Simulation summary

cubic gallium arsenide, substitutional Au impurity at the Ga site, charge +1, spin 3/2, about C3v symmetry, nucleus: As with 3 Ga at 2.46 to 2.47 Å and 1 Au at 2.53 Å, 2.53 Å from the atom with the most spin / DD-PBE0 on HSE06 geometries (remark: the ground state is unsure; the isotropic part lacks core polarization) / Fermi contact hyperfine constant of ⁷⁵As 34.6 MHz / ⁷⁵As anisotropic HFCC (A∥ − A_iso)/2 30.6 MHz